First-principles data

Q: What does scalar-relativistic Hartree-Fock give for an isolated system of one neutral cadmium atom and one neutral thallium atom (lowest-lying state found, central collision (b = 0), energy in the centre-of-mass frame) (remark: not checked against measurements)?
A: The minimum approach distance at an energy of 300 eV is 1.027 Å, the minimum approach distance at an energy of 1000 eV is 0.766 Å and the minimum approach distance at an energy of 3000 eV is 0.562 Å.

Task: estimate the CCSD(T)//ωB97X-D3(BJ) result for the gas-phase dissociative ionization e⁻ + CF3COMe → CF3 + CH3CO⁺ + 2 e⁻ (parent molecule: 1,1,1-trifluoroacetone).
Answer: 0 K thermochemical limit for the reaction 10.56 eV

Task: estimate the HSE06 result for a Si vacancy defect near the (001) Si/HfO₂ interface (8.5 Å inside the Si from Si/HfO₂ interface 1 (top (001) face of Si), site with 4 bonds to Si) (remark: one site in one model; this method missed its lab check).
Answer: effective correlation energy U (negative for negative-U behavior), charge state +1 0.47 eV

Task: estimate the scalar-relativistic r2SCAN result for an isolated system of one neutral hydrogen atom and one neutral chlorine atom (lowest state found, φ defined by V(r) = (Z_1Z_2e²/4πε_0r)φ(r)) (remark: not checked against measurements).
Answer: screening function at an interatomic distance of 0.25 Å 0.292, screening function at an interatomic distance of 0.3 Å 0.248, screening function at an interatomic distance of 0.35 Å 0.212, screening function at an interatomic distance of 0.4 Å 0.179, screening function at an interatomic distance of 0.45 Å 0.149 and screening function at an interatomic distance of 0.5 Å 0.122

Q: What does ωB97X-D3(BJ) give for gaseous TaF5(SMe2)⁻ (doublet, anion of: (dimethyl sulfide)pentafluorotantalum)?
A: The ZPE correction is 2.381 eV.

Task: estimate the PW6B95-D3(BJ)//ωB97X-D3(BJ) result for the reactant complex for gas-phase oxidative addition of SiH₂Cl₂ to Mo(CO)₅ to give Mo(SiH₂Cl)Cl(CO)₅ (in the singlet electronic state) (remark: not checked against measurements).
Answer: ΔH_298 with respect to the isolated reactants -75.3 kJ/mol

Q: What does r2SCAN + T-matrix and Boltzmann transport give for a fluorine atom occupying a carbon lattice site in 4H-carborundum (4H polytype, off-center F on the hexagonal C site, charge state +1, free-carrier scattering neglected, defect concentration 1×10²⁰ cm⁻³, directionally averaged) (remark: this method missed its lab check on dopants that give free carriers; the defect's scattering is probably a little low)?
A: The phononic thermal conductivity kph at 200 K is 266 W/m·K, the phononic thermal conductivity kph at 400 K is 122 W/m·K and the phononic thermal conductivity kph at 600 K is 85.2 W/m·K.

Q: What does LAK on r2SCAN geometries give for an In atom (bonded to 5 O; 3.66 Å from the defect) at interstitial H (charge +1; as a hydroxyl; nearest metals Zn at 2.6 Å, In at 2.6 Å, In at 2.6 Å, Zn at 3.0 Å and Ga at 3.0 Å) in amorphous In-Ga-Zn oxide (In:Ga:Zn = 2:1:1) (remark: such values missed their lab check, which had only other elements; a learned potential made the glass)?
A: The QCC C_Q for In-115 is 157 MHz.

Task: estimate the PBEsol result for ZrO₂ + 3.12 at.% Ba (cation basis), orthorhombic Pbca, antipolar, with 1.56% of O sites empty to balance the dopant charge (in-plane cell vectors of the polar phase's (001) plane scaled by -2% biaxial strain, own orientation of lowest energy, one special quasi-random Zr₃₁BaO₆₃ cell) (remark: not checked against measurements).
Answer: energy difference from the polar Pca2_1 film, E − E_film(Pca2_1) -39.3 meV per formula unit

Q: What does ωB97M-V//ωB97X-D3(BJ) give for the gas-phase dissociation Pd(hfac)2⁺ → Pd(hfac)⁺ + hfac (hfac: hexafluoroacetylacetonato) (remark: not checked against measurements)?
A: The reaction energy for dissociation at 0 K is 2.75 eV.

Q: What does PBE0-D3(BJ) on r2SCAN+rVV10 geometries give for the reaction P-O + HF → P-F + H-O of one molecule with one P-O bond in B/P co-doped amorphous silica (3 B and 2 P per 14 Si, Si₂₈B₆P₄O₇₅ supercell) (at one 1.56 Å bond chosen for a low-energy saddle point, where the P under attack has 4 O neighbours and the leaving O has 1 P and 1 Si, its other bond lying at 147° to this one) (remark: the same calculation in r2SCAN+rVV10 missed its lab check on reaction energies; the glass is a bond-switching model)?
A: The reaction energy relative to the gas-phase molecule and the pristine glass (negative = exothermic) is -0.43 eV.

Q: What does r2SCAN+rVV10 give for atomic H adsorbed on bare NiO(100) (coverage 0.73 per nm²) (remark: no Hubbard U)?
A: The distortion energy of the surface on adsorption is 0.04 eV, the interaction term of the adsorption energy, with adsorbate and surface in their deformed geometries is -1.62 eV, the non-local van der Waals contribution to the adsorption energy is -0.04 eV, the change in zero-point energy upon adsorption is 0.21 eV and the maximum harmonic frequency of the adsorbate is 1992 1/cm.

Q: What does ωB97M-V//r2SCAN+rVV10 give for the reaction Ru(tmm)(CO)3 → Ru(tmm)(CO)2* + CO (Ru(tmm)(CO)3 = tricarbonyl(trimethylenemethane)ruthenium) at a full inhibitor layer of pivalic acid (bound by tBuCOOH + NH2* → C5H9O2* + NH3; 3.4 per nm²), less one molecule per cell, on amorphous Si3N4 with 4.3 NH2 and 4.3 NH per nm² (1.16 nm² cell) (remark: not checked against measurements; an unconfirmed saddle; its edge-sharing tetrahedra may be unusually reactive; one patch of a glass that a learned potential made; the slab has a lower form)?
A: The ETS − E(separated reactants) is 1.83 eV, the surface reaction barrier starting from the adsorbed state is 2.65 eV and the inhibitor-induced shift in transition-state energy (inhibited minus uninhibited surface, each at its best site) is 0.98 eV.

Task: estimate the HSE06 on r2SCAN+rVV10 geometries result for rock salt Al0.67Sc0.33N with Si on 6.25% of the cation sites and compensating vacancies on 2.08% of the cation sites (stress-free, one quasi-random Al28Sc16Si3N48 cell) (remark: the same calculation in r2SCAN+rVV10 missed its lab check).
Answer: relative energy with respect to the wurtzite phase 140.9 meV per formula unit

Task: estimate the HSE06 result for Fe on Hf's site in monoclinic HfO2 (space group P21/c) (net spin 4 μB at charge 0 and 5 μB at charge -1) (remark: the spin is unsure; from an extrapolated curve; such values missed their lab check).
Answer: Franck–Condon shift dFC in charge state 0, from the geometry of charge state -1 0.91 eV and Huang–Rhys S of the final charge state 0 after a vertical transition at the geometry of charge state -1 24

Task: estimate the rev-vdW-DF2 result for gaseous ReC5O5, the monomer of Re2(CO)10 (from the crystal with space group C2/c, 2 formula units per primitive cell).
Answer: dipole moment 0.71 D and smallest harmonic vibrational wavenumber ν̃_min 47 1/cm